Simulation summary

Calculations on NbAs(103) (I4_1md) on Mg2Si(111) (Fm-3m) with r2SCAN+rVV10 with HSE06 band edges (remark: this method failed a lab check: a barrier's change between two metals on one substrate) yield an electron barrier of 0.309 eV and a hole barrier of 0.229 eV.